DFT results

Within r2SCAN, H on P's site in InAlP2 [P-4m2] is found to have a distance from the H atom to its nearest neighbour, Al (charge +2) of 1.69 Å, a displacement of the H atom from the lattice site (charge +2) of 0.77 Å, a distance from the H atom to its nearest neighbour, Al (charge 0) of 1.89 Å, a displacement of the H atom from the lattice site (charge 0) of 1.29 Å, a distance from the H atom to its nearest neighbour, Al (charge -1) of 1.80 Å and a displacement of the H atom from the lattice site (charge -1) of 1.22 Å.